a-SiO2 surface at a coverage of 4.1 Si-CH3 nm⁻², etch step (*O)3Si(CH3) + HF(g) + HF(g) → (*O)3SiF + CH4(g) + HF(g) (HF replacing CH3, with a second HF as the proton's relay), four-coordinate Si site, Si-O = 1.61/1.64/1.66 Å and Si-C = 1.84 Å in the initial state, 1.84 Å bond dissociates, 1.45 nm² periodic cell by r2SCAN+rVV10 (remark: may include the release of crowding strain; one patch of a glass that a learned potential made; one site of one small amorphous model) -> r(Si–F) (newly formed bond, product) 1.58 Å
Si(100)-(2×1), with one H on each dimer atom, etch step (*Ge)(*Si)(*SiH)SiF + HF(g) + H2O(g) → (*Ge)(*Si)SiF2 + *SiH2 + H2O(g) (HF breaking the Si-Si dimer bond, with H2O as the proton's relay; Ge in place of one of the site's Si neighbours), 1.18 nm² cell by r2SCAN+rVV10 -> length of the Si–F bond formed in the reaction, in the product geometry 1.60 Å, length of the Si–H bond formed in the reaction, in the product geometry 1.48 Å